Simulation summary

According to PBEsol, Mg2AlGeP [P21/m] has a theoretical band gap of 0.00 eV.
According to PBEsol, hexagonal ordered Hf1.5Zr0.5NbN3 [#187] has a volume of 11.1 Å³ per atom.